a Ga dangling bond (backed by three N) near the interface of Al2O3 on Al0.25Ga0.75N(0001), 0.9 Å into the Al0.25Ga0.75N from interface 1, the Ga face, (0001), of Al0.25Ga0.75N against Al2O3, total charge 0, reaction: Ga-H + NH3 → Ga-NH2 + H2 by RPBE (remark: one path at one site in one model; an end point may not be fully relaxed; not checked against measurements) → energy of the initial state relative to the neutral passivated site alone and NH3 in the gas 2.01 eV, energy of the transition state relative to the neutral passivated site alone and NH3 in the gas 2.91 eV, energy of the final state relative to the neutral passivated site alone and NH3 in the gas 2.16 eV
SiO2 on pseudomorphic Si0.75Ge0.25(001) with the in-plane lattice constant of Si, Si dangling bond (backed by two Si and one Ge, a centre of the Pb family) near the interface, 0.9 Å into the Si0.75Ge0.25 from interface 1, total charge 0, reaction: Si-H + NH3 → Si-NH2 + H2 by RPBE (remark: one path at one site in one model; not checked against measurements) → energy of the initial state relative to the neutral passivated site alone and NH3 in the gas 0.67 eV, energy of the transition state relative to the neutral passivated site alone and NH3 in the gas 1.96 eV, energy of the final state relative to the neutral passivated site alone and NH3 in the gas 0.82 eV